Computed values

crystal; space group; case; theory; remark; result
TiSnS2Se2; P2/m; 2D sheet, layer count 1; DFT (LDA); -; DOS within ~0.2 eV of E_F 0.206 states/eV per atom
W6C5; C2/m; (010) slab, 4.6 Å thin film; DFT-PBEsol; -; DOS within ~0.2 eV of E_F 0.677 states/eV per atom
TiNbGe2; Cmmm; (010) surface, 4.7 Å film; DFT-r2SCAN; -; DOS within ~0.2 eV of E_F 0.602 states/eV per atom
palladium(II) selenide (PdSe); P6_3/mmc; (11-20) slab, 3.8 Å thin film; DFT-PBE; -; DOS within ~0.2 eV of E_F 0.991 states/eV per atom
SnPbSi3CGe4; Cm; (010) slab, 7.8 Å thin film; DFT-r2SCAN; -; DOS within ~0.2 eV of E_F 0.254 states/eV per atom
palladium disulfide (PdS2); Pbca; (010) slab, 11.2 Å thin film; DFT-PBE; doubtful; DOS within ~0.2 eV of E_F 0.212 states/eV per atom
rutile VO2; P42/mnm; (100) surface, 11.4 Å film; PBE+U; doubtful; DOS within ~0.2 eV of E_F 0.512 states/eV per atom
SrZrAg2Ga2; Imm2; (100) slab, 8.6 Å thin film; DFT-r2SCAN; -; DOS within ~0.2 eV of E_F 0.691 states/eV per atom
barium monosilicide (BaSi); Cmcm; (100) slab, 9.9 Å thin film; r²SCAN+D3(BJ); -; DOS within ~0.2 eV of E_F 0.691 states/eV per atom
rubidium graphite (RbC8); P6/mmm; (10-10) slab, 17.1 Å thin film; PW91; -; DOS within ~0.2 eV of E_F 0.376 states/eV per atom
HfCoSi; -; (110)-oriented slab, about 8 Å thick, orientation given in the ordered crystal's axes, with platinum in place of the outermost cobalt; r²SCAN+rVV10; -; DOS within ~0.2 eV of E_F 0.705 states/eV per atom
Pd3Li; Pm-3m; (111) surface, 6.7 Å film; DFT-r2SCAN; -; DOS within ~0.2 eV of E_F 1.067 states/eV per atom
LaGa2; P6/mmm; -; DFT (LDA); -; "DOS within ~0.2 eV of E_F 0.559 states/eV per atom; Fermi-surface average of v_F 4.616 10⁵ m/s"
RuNiSi4; P4/mmm; (101) slab, 6.4 Å thin film; PW91; -; DOS within ~0.2 eV of E_F 0.443 states/eV per atom
CaLaCd2; Fm-3m; -; PBE+D4; -; "DOS within ~0.2 eV of E_F 0.690 states/eV per atom; Fermi-surface average of v_F 4.722 10⁵ m/s"
HfMo; Cmmm; (010) slab, 9.8 Å thin film; DFT-PBE; -; DOS within ~0.2 eV of E_F 1.137 states/eV per atom